Computed values

compound & space group & case & theory & remark & result \\
\hline
zircon-type HfSiO$_4$ & - & B$_{Si}$–Si$_{Hf}$ pair, ground-state structure at each charge state q & DD-r2SCAN & the pair may not be bound; not checked against measurements & trace of the relaxation volume tensor for q = -3, E$_F$ at the VBM 5.9 Å3; V$_{rel}$ (q = -3, E$_F$ = CBM) -5.7 Å3; strain derivative of the defect formation energy, dE_f/dε, for biaxial tension in the (001) plane, q = -3, E$_F$ at the VBM -135 meV/%; strain derivative of the defect formation energy for uniaxial stress along [100] (tensile strain positive), charge state -3, E$_F$ at the VBM, minimum over defect orientations -64 meV/%; strain coefficient of the formation energy (tension positive) for uniaxial loading along [100] with free lateral relaxation, most positive over orientations, charge -3, Fermi level at E$_V$ -63 meV/% \\
c-BAs & - & Zn on B's site, in its lowest form at each charge & DFT-HSE06 & not checked against measurements & relaxation volume of the defect with charge 0 14.6 Å3; formation energy sensitivity to equibiaxial tensile strain in the (001) plane for the defect with charge 0, ∂E$_{form}$/∂ε -203 meV/%; dE_f/dε for uniaxial stress ∥ [110] (ε > 0 in tension, q = 0, min. over orientations) -127 meV/%; dE_f/dε for uniaxial stress ∥ [110] (ε > 0 in tension, q = 0, max. over orientations) -72 meV/% \\
zinc blende GaAs & - & Hg$_{Ga}$, ground-state structure at each charge state q & DD-r2SCAN & - & trace of the relaxation volume tensor for q = -1, E$_F$ at the VBM 9.6 Å3; V$_{rel}$ (q = -1, E$_F$ = CBM) -8.6 Å3; strain derivative of the defect formation energy, dE_f/dε, for biaxial tension in the (001) plane, q = -1, E$_F$ at the VBM -52 meV/%; formation energy strain slope, uniaxial tension ∥ [110], q = -1, E$_F$ − E$_{VBM}$ = 0 -25 meV/% \\
α-GaN & - & Mn$_{Ga}$–S$_{N}$ pair, ground-state structure at each charge state q & DD-r2SCAN & not checked against measurements & trace of the relaxation volume tensor for q = +1, E$_F$ at the VBM 13.5 Å3; V$_{rel}$ (q = +1, E$_F$ = CBM) 19.6 Å3; strain derivative of the defect formation energy, dE_f/dε, for biaxial tension in the (001) plane, q = +1, E$_F$ at the VBM -305 meV/%; strain derivative of the defect formation energy for uniaxial stress along [100] (tensile strain positive), charge state +1, E$_F$ at the VBM, minimum over defect orientations -153 meV/%; strain coefficient of the formation energy (tension positive) for uniaxial loading along [100] with free lateral relaxation, most positive over orientations, charge +1, Fermi level at E$_V$ -77 meV/% \\
α-Al$_2$O$_3$ & - & Ge$_{Al}$–Ge$_{Al}$ pair, ground-state structure at each charge state q & DFT-HSE06 & not checked against measurements & relaxation volume of the defect with charge 0 12.9 Å3; formation energy sensitivity to equibiaxial tensile strain in the (001) plane for the defect with charge 0, ∂E$_{form}$/∂ε -387 meV/%; formation energy change per unit tensile strain under [100] uniaxial stress, defect charge 0 -136 meV/% \\
beta-Ga$_2$O$_3$ & - & Al$_{Ga}$–Mg$_{Ga}$ pair, ground-state structure at each charge state q & DFT-HSE06 & not checked against measurements & trace of the relaxation volume tensor for q = +1, E$_F$ at the VBM 1.8 Å3; V$_{rel}$ (q = +1, E$_F$ = CBM) 9.2 Å3 \\
cubic Y$_2$O$_3$ & - & Ge$_{Y}$–O$_{i}$ pair, ground-state structure at each charge state q & DD-r2SCAN & not checked against measurements & trace of the relaxation volume tensor for q = +2, E$_F$ at the VBM -3.6 Å3; V$_{rel}$ (q = +2, E$_F$ = CBM) 5.8 Å3 \\
HfO2 & Pca21 & Sr on Hf's site next to Y on Hf's site, in its lowest form at each charge & DFT-HSE06 & not checked against measurements & trace of the relaxation volume tensor for q = -1, E$_F$ at the VBM 20.4 Å3; V$_{rel}$ (q = -1, E$_F$ = CBM) 19.0 Å3; strain derivative of the defect formation energy, dE_f/dε, for biaxial tension in the (001) plane, q = -1, E$_F$ at the VBM -326 meV/%; formation energy strain slope, uniaxial tension ∥ [100], q = -1, E$_F$ − E$_{VBM}$ = 0 -108 meV/% \\
rutile GeO$_2$ & - & Ta$_{Ge}$, ground-state structure at each charge state q & DFT-r2SCAN & not checked against measurements & trace of the relaxation volume tensor for q = +1, E$_F$ at the VBM 7.5 Å3; V$_{rel}$ (q = +1, E$_F$ = CBM) 15.7 Å3; strain derivative of the defect formation energy, dE_f/dε, for biaxial tension in the (001) plane, q = +1, E$_F$ at the VBM -119 meV/%; formation energy strain slope, uniaxial tension ∥ [100], q = +1, E$_F$ − E$_{VBM}$ = 0 -31 meV/% \\
4H-SiC & - & complex of vanadium at the silicon position and a fluorine interstitial defect, ground-state structure at each charge state q & DD-r2SCAN & not checked against measurements & trace of the relaxation volume tensor for q = -1, E$_F$ at the VBM 12.4 Å3; V$_{rel}$ (q = -1, E$_F$ = CBM) 11.9 Å3; strain derivative of the defect formation energy, dE_f/dε, for biaxial tension in the (001) plane, q = -1, E$_F$ at the VBM -303 meV/%; strain derivative of the defect formation energy for uniaxial stress along [100] (tensile strain positive), charge state -1, E$_F$ at the VBM, minimum over defect orientations -131 meV/%; strain coefficient of the formation energy (tension positive) for uniaxial loading along [100] with free lateral relaxation, most positive over orientations, charge -1, Fermi level at E$_V$ -100 meV/% \\
Pt$_2$Si & No. 139 & rearranged defect originating from N_Pt & DFT-r2SCAN & a host atom left its site as it relaxed & relaxation volume V$_{rel}$ calculated with a supercell of 216 lattice sites -3.5 Å3; d$_{min}$(defect–Si) 1.74 Å; relaxation displacement of the N defect atom away from the site where it began 0.93 Å; Bader net charge of the nitrogen atom forming the defect -1.81 e \\
diamond cubic Si & Fd-3m & Pt on Si's site next to interstitial Li, in its lowest form at each charge & DD-r2SCAN & the spin is unsure & trace of the relaxation volume tensor for q = +1, E$_F$ at the VBM 3.9 Å3; V$_{rel}$ (q = +1, E$_F$ = CBM) 1.2 Å3; lowest (most negative or least positive) strain derivative of the formation energy among defect orientations, (001) biaxial tension, charge state +1, Fermi level at the valence band maximum -110 meV/%; maximum dE_f/dε over defect orientations for biaxial tensile strain in the (001) plane, q = +1, E$_F$ at the VBM 9 meV/%; strain derivative of the defect formation energy for uniaxial stress along [110] (tensile strain positive), charge state +1, E$_F$ at the VBM, minimum over defect orientations -134 meV/%; strain coefficient of the formation energy (tension positive) for uniaxial loading along [110] with free lateral relaxation, most positive over orientations, charge +1, Fermi level at E$_V$ 31 meV/% \\
fluorite CaF$_2$ & - & V$_{Ca}$–F$_{i}$ pair, ground-state structure at each charge state q & DFT-HSE06 & not checked against measurements & trace of the relaxation volume tensor for q = -2, E$_F$ at the VBM 23.5 Å3; V$_{rel}$ (q = -2, E$_F$ = CBM) -0.9 Å3 \\
RhSi & No. 62 & iodine hopping between interstitial positions, at rest I takes a site of Si and pushes that atom out, at the highest saddle for diffusion within the (100) plane, I next to 4 Rh and 6 Si, host Si/Rh displaced off the lattice sites & DFT-r2SCAN & rough, from a coarse k-mesh & V$_{rel}$ 34.7 Å3 \\
NiSi$_2$ & No. 225 & F bound to the Ni vacancy, F neighboring 2 Si, after a single Si hop from its own site to one normally held by Ni & DFT-r2SCAN & rough, from a coarse k-mesh & V$_{rel}$ 9.9 Å3 \\
ZrN & No. 225 & Br bound to the Zr vacancy, Br coordinated by 6 N and 4 Zr & DFT-r2SCAN & rough, from a coarse k-mesh & V$_{rel}$ 10.5 Å3 \\
diamond-cubic Ge & No. 227 & Sn$_{Ge}$–V$_{Ge}$ pair, ground-state structure at each charge state q & DFT-HSE06 & - & trace of the relaxation volume tensor for q = -1, E$_F$ at the VBM -15.6 Å3; V$_{rel}$ (q = -1, E$_F$ = CBM) -23.7 Å3; lowest (most negative or least positive) strain derivative of the formation energy among defect orientations, (001) biaxial tension, charge state -1, Fermi level at the valence band maximum 82 meV/%; maximum dE_f/dε over defect orientations for biaxial tensile strain in the (001) plane, q = -1, E$_F$ at the VBM 112 meV/%; strain derivative of the defect formation energy for uniaxial stress along [110] (tensile strain positive), charge state -1, E$_F$ at the VBM, minimum over defect orientations -33 meV/%; strain coefficient of the formation energy (tension positive) for uniaxial loading along [110] with free lateral relaxation, most positive over orientations, charge -1, Fermi level at E$_V$ 113 meV/% \\
TiSi$_2$ & No. 70 & P$_{i}$, alternative low-energy site, P kicks out a host Si atom and occupies its site, coordinated by 5 Ti and 8 Si, 0.04 Å from the nearest ideal Si position, with host Si displaced off-lattice & DFT-r2SCAN & rough, from a coarse k-mesh & V$_{rel}$ 16.2 Å3 \\
C & No. 227 & Be$_{C}$–Sn$_{C}$ pair, ground-state structure at each charge state q & DD-r2SCAN & - & relaxation volume of the defect with charge 0 15.8 Å3; formation energy sensitivity to equibiaxial tensile strain in the (001) plane for the defect with charge 0, ∂E$_{form}$/∂ε -826 meV/%; dE_f/dε for uniaxial stress ∥ [110] (ε > 0 in tension, q = 0, min. over orientations) -526 meV/%; dE_f/dε for uniaxial stress ∥ [110] (ε > 0 in tension, q = 0, max. over orientations) -292 meV/% \\
Ni2Si & Pnma & Ar trapped at a vacancy of Si, Ar next to 10 Ni and 2 Si & DFT-r2SCAN & rough, from a coarse k-mesh & V$_{rel}$ 11.5 Å3 \\
2H-AlN & - & Mg$_{Al}$–Ti$_{Al}$ pair, ground-state structure at each charge state q & DFT-HSE06 & not checked against measurements & trace of the relaxation volume tensor for q = +1, E$_F$ at the VBM 7.9 Å3; V$_{rel}$ (q = +1, E$_F$ = CBM) 14.9 Å3; strain derivative of the defect formation energy, dE_f/dε, for biaxial tension in the (001) plane, q = +1, E$_F$ at the VBM -152 meV/%; strain derivative of the defect formation energy for uniaxial stress along [100] (tensile strain positive), charge state +1, E$_F$ at the VBM, minimum over defect orientations -55 meV/%; strain coefficient of the formation energy (tension positive) for uniaxial loading along [100] with free lateral relaxation, most positive over orientations, charge +1, Fermi level at E$_V$ -53 meV/% \\
cubic Sc2O3 & Ia-3 & F on O's site next to a vacancy of Sc, in its lowest form at each charge & DFT-HSE06 & not checked against measurements & trace of the relaxation volume tensor for q = -2, E$_F$ at the VBM 7.9 Å3; V$_{rel}$ (q = -2, E$_F$ = CBM) 5.3 Å3; lowest (most negative or least positive) strain derivative of the formation energy among defect orientations, (001) biaxial tension, charge state -2, Fermi level at the valence band maximum -118 meV/%; maximum dE_f/dε over defect orientations for biaxial tensile strain in the (001) plane, q = -2, E$_F$ at the VBM -84 meV/%; strain derivative of the defect formation energy for uniaxial stress along [110] (tensile strain positive), charge state -2, E$_F$ at the VBM, minimum over defect orientations -70 meV/%; strain coefficient of the formation energy (tension positive) for uniaxial loading along [110] with free lateral relaxation, most positive over orientations, charge -2, Fermi level at E$_V$ 4 meV/% \\
Pd$_2$Si & No. 189 & B bound to the Pd vacancy, most favorable of the nonequivalent Pd sites, B surrounded by 2 Si and 4 Pd atoms & DFT-r2SCAN & rough, from a coarse k-mesh & V$_{rel}$ 3.0 Å3 \\
baddeleyite (ZrO$_2$) & - & Ca$_{Zr}$–Cl$_{O}$ pair, ground-state structure at each charge state q & DFT-HSE06 & not checked against measurements & trace of the relaxation volume tensor for q = -2, E$_F$ at the VBM 12.9 Å3; V$_{rel}$ (q = -2, E$_F$ = CBM) 14.1 Å3 \\